## tetragonal ordered MgTe0.25Se0.75 (I-42m, #121)
HSE06 results
calculated bandgap: 3.30 eV

## Ba3CaTa2O9 (P-3m1)
r2SCAN results
calculated bandgap: 3.86 eV

## tetragonal cuprous sulfide (Cu2S) (P4_32_12, #96)
HSE06 results
calculated bandgap: 1.74 eV
measured: Cu2S (P21/c): band gap = 1.2 eV (indirect)

## rhombohedral C1 F1 Pa1 (R-3m, #166)
HSE06 results
calculated bandgap: 1.39 eV